GW (G0W0@PBE) predicts that the (0001) surface of trigonal Na3InCl6 (P-31c) (6.2 Å film) has a calculated band gap of 7.56 eV. r2SCAN+D3(BJ) predicts that arsenic incorporated on the selenium sublattice in Sb₂S₂Se (R3m) (site fraction 1/7) has a substitution energy of 0.95 eV. mBEEF predicts that a (010)-oriented InSbTe₄ surface (C2/m) (6.5 Å thick) has an ionization energy of 5.19 eV. r2SCAN+SOC predicts that the (100) surface of Nb2WSi2 (P4/mbm) (6.6 Å film) has an electron affinity of 4.35 eV. DFT-HSE06 predicts that Sc3Rh2Ag (P4/mmm) (remark: doubtful: it includes the strain energy of another functional's geometry) has a formation energy of -0.93 eV per atom. DFT-r2SCAN predicts that a (101)-oriented Sc₃Mo₄ surface (I4/mmm) (9.4 Å thick) has a work function of 3.59 eV. PET-OMAD-S+D3(BJ) (machine-learned potential) gives Cl substituting for S (site 3 of 4) in Cd5HgS4Te2 (P1) (1 in 16) a substitution energy of 0.01 eV. TM gives a (101)-oriented CsRh₂As₂ surface (I4/mmm) (7.7 Å thick) (remark: doubtful: it includes the strain energy of another functional's geometry) a surface energy of 1.02 J/m². MS1 gives a (100)-oriented GaAlSb₂ surface (Pmn2₁) (4.3 Å thick) an electron affinity of 3.77 eV. PET-OMat-S (machine-learned potential) predicts that La₂Rh₂Ga (Cmce) has a formation energy of -0.80 eV per atom. DFT-r2SCAN gives tin incorporated on the manganese sublattice in Cu3Au-type MnNi₃ (dopant: Sn, 12.5%) a density of states within about 0.4 eV of the Fermi level of 0.593 states/eV per atom, a spin polarisation near the Fermi level of -31.64 %, a net spin moment of the cell of 39.35 μB and a largest spin moment on one atom of 3.654 μB. SevenNet-l3i5 (machine-learned potential) predicts that phosphorus incorporated on the nitrogen sublattice (site 3 of 3) in Ti₅NbC₃N₃ (P3m1) (site fraction 1/12) has a substitution energy of 2.35 eV.